At the r2SCAN level, Ca$_2$Zn$_3$Si [Fmmm, No. 69] shows a L* of 82, a CIE a* of -2, a b* of 10 and a C* (CIELAB color) of 10.

At the r2SCAN level, Ba2RuNbO6 [Fm-3m] shows a L* of 59, a CIE a* of 10, a b* of 4 and a C* (CIELAB color) of 10.

At the r2SCAN level, Zr4InBi2 [I-42d] shows a L* of 73, a CIE a* of 2, a b* of 1 and a C* (CIELAB color) of 2.

According to r2SCAN, Nb$_5$Mo$_4$Ir [P4/mmm, No. 123] has a L* of 82, a CIE a* of 2, a b* of 5 and a C* (CIELAB color) of 5.

At the r2SCAN level, YNi5Al7 [Imm2] shows a L* of 75, a CIE a* of 3, a b* of -1 and a C* (CIELAB color) of 3.

According to r2SCAN, LaTcNiSi$_2$ [I-4m2, No. 119] has a L* of 73, a CIE a* of 6, a b* of 5 and a C* (CIELAB color) of 8.

At the r2SCAN level, AgZn$_5$Al$_4$ [C2/m, No. 12] shows a L* of 91, a CIE a* of 2, a b* of 0.00 and a C* (CIELAB color) of 2.

At the r²SCAN+rVV10 level, Sr$_2$LaYSe$_4$ [P2/m, No. 10] shows a L* of 37, a CIE a* of 12, a b* of 0.00 and a C* (CIELAB color) of 12.

At the r2SCAN level, Ca$_2$Cu$_3$Ga$_4$Si [P-4m2, No. 115] shows a L* of 77, a CIE a* of 2, a b* of -2 and a C* (CIELAB color) of 3.

According to r2SCAN, Am [P6$_3$/mmc, No. 194] has a L* of 79, a CIE a* of -1, a b* of 0.00 and a C* (CIELAB color) of 1.

At the r2SCAN level, Fe$_3$Ge$_2$ [P-6m2, No. 187] shows a L* of 79, a CIE a* of 0.00, a b* of 6 and a C* (CIELAB color) of 6.

According to r2SCAN, Cu5InSi [P4/mmm] has a L* of 80, a CIE a* of 14, a b* of 6 and a C* (CIELAB color) of 15.

According to r2SCAN, Ca$_2$Au$_2$GaAl$_3$ [Cm, No. 8] has a L* of 78, a CIE a* of 3, a b* of -3 and a C* (CIELAB color) of 4.

At the r2SCAN level, CaAg3In3 [Pmmn] shows a L* of 86, a CIE a* of 1, a b* of 0.00 and a C* (CIELAB color) of 1.

According to r2SCAN, Ca$_2$NiAl$_3$ [P6$_3$/mmc, No. 194] has a L* of 79, a CIE a* of 1, a b* of -4 and a C* (CIELAB color) of 4.

At the r2SCAN level, BaY$_2$Mg$_3$ [P4/mmm, No. 123] shows a L* of 77, a CIE a* of 0.00, a b* of -2 and a C* (CIELAB color) of 2.

According to r2SCAN, AgGaAl [C2/m, No. 12] has a L* of 89, a CIE a* of 0.00, a b* of -3 and a C* (CIELAB color) of 3.

According to r2SCAN, MnCuZnGa [F-43m, No. 216] has a L* of 76, a CIE a* of -3, a b* of 4 and a C* (CIELAB color) of 5.

At the r2SCAN level, Pd$_3$Pt$_2$Ag [P4/mmm, No. 123] shows a L* of 87, a CIE a* of 0.00, a b* of 4 and a C* (CIELAB color) of 4.

According to r2SCAN, Ta$_4$GaGeC$_2$ [P-6m2, No. 187] has a L* of 75, a CIE a* of 2, a b* of 4 and a C* (CIELAB color) of 4.

According to r²SCAN+rVV10, Y$_6$InAs$_2$Se$_3$ [C2/m, No. 12] has a L* of 61, a CIE a* of 4, a b* of -2 and a C* (CIELAB color) of 4.

At the r2SCAN level, Cr4SnGeN2 [P-6m2] shows a L* of 77, a CIE a* of 2, a b* of 4 and a C* (CIELAB color) of 4.

At the r2SCAN level, Ti4Sb2AsP [P-3m1] shows a L* of 74, a CIE a* of 0.00, a b* of -2 and a C* (CIELAB color) of 2.

At the r2SCAN level, BaRuRhAs2 [I-4m2] shows a L* of 71, a CIE a* of 5, a b* of 2 and a C* (CIELAB color) of 6.

According to r2SCAN, Sr$_6$MgAg$_5$ [Immm, No. 71] has a L* of 71, a CIE a* of -2, a b* of -9 and a C* (CIELAB color) of 9.

At the r2SCAN level, Sc3Pd4Cd [R-3m] shows a L* of 70, a CIE a* of 3, a b* of 15 and a C* (CIELAB color) of 15.

At the r2SCAN level, Sr$_3$In$_2$Sn$_2$ [Immm, No. 71] shows a L* of 74, a CIE a* of -4, a b* of -3 and a C* (CIELAB color) of 5.

At the r²SCAN+rVV10 level, Fr$_2$Te$_2$Se$_3$ [C2/m, No. 12] shows a L* of 68, a CIE a* of 6, a b* of 10 and a C* (CIELAB color) of 12.

According to r2SCAN, MgNiPdZn [F-43m, No. 216] has a L* of 81, a CIE a* of -5, a b* of 4 and a C* (CIELAB color) of 6.

According to r2SCAN, Mg$_5$Rh$_4$Bi [P4/mmm, No. 123] has a L* of 85, a CIE a* of 3, a b* of 6 and a C* (CIELAB color) of 7.

At the r2SCAN level, CuPd2S4 [Fd-3m] shows a L* of 81, a CIE a* of -8, a b* of 10 and a C* (CIELAB color) of 13.

According to r2SCAN, Mg$_2$Pd$_5$Bi [Pbam, No. 55] has a L* of 83, a CIE a* of -1, a b* of 6 and a C* (CIELAB color) of 6.